According to CCSD(T)//ωB97X-D3(BJ), the process TeO2Cl2(g) + e⁻ → TeO2Cl⁺(g, rearranged) + Cl(g) + 2e⁻ (remark: not checked against measurements) has a thermodynamic threshold energy at 0 K of 11.74 eV.